Computed values

formula & space group & system & functional & result \\
\hline
Pb2AsTaO6 & Fm-3m & on the lattice of Pb2ScTaO6 & GGA-PBE & hole mass (harmonic mean over directions) 0.311 m_e \\
trigonal InScN₂ & P3m1, no. 156 & - & GGA-PBEsol & mean electron effective mass 0.20 electron masses \\
tetragonal CsFe₂F₇ & I4/mcm, no. 140 & - & PBE+U & lattice constant a 5.542 Å; lattice constant c 21.27 Å \\
orthorhombic TaNbRu₅Pt & Pmm2, no. 25 & - & MACE-MPA-0 (machine-learned potential) & volume 15.2 Å³ per atom \\
orthorhombic Nb₂S₅ & Pmmn, no. 59 & external pressure of 4 GPa & GGA-PBEsol & volume 22.8 Å³ per atom \\
rhombohedral TiZr₂Zn & R3̄m, no. 166 & - & SevenNet-l3i5 (machine-learned potential) & formation energy -0.08 eV per atom \\
defect chalcopyrite ZnGa₂S₄ & - & - & HSE06@PBE & computed smallest direct gap 3.522 eV \\
KCoO4 & I41/a & - & GGA-PBE & volume 16.9 Å³ per atom \\